AgZn$_2$InTe$_4$ [I$\bar{4}$2m], (0 0 1) surface, a half layer of Zn termination above 2 Te, from the bulk band edges / HSE / electron affinity χ 3.78 eV
Ag$_2$CdSiTe$_4$ [I$\bar{4}$2m], (0 0 1) surface, a half layer of Ag termination above 2 Te / r2SCAN+rVV10 / mean of the two principal surface stresses (tension positive) 0.2 N/m
Cr$_{0.75}$Zr$_{0.25}$B$_2$ [P6/mmm], random substitutional alloy / r²SCAN / mean nearest-neighbour Cr–B distance 2.37 Å / mean nearest-neighbour Zr–B distance 2.43 Å
AgAuF$_5$ [P$\bar{1}$], (0 1 $\bar{1}$) surface, F termination above F and AgAuF, from the bulk band edges / r²SCAN / electron affinity χ 7.41 eV